Q: What does r2SCAN+U give for CuV2O6 in P-1?
A: The energy change ΔE on sulphurisation with H2S is -2.24 eV per H₂S.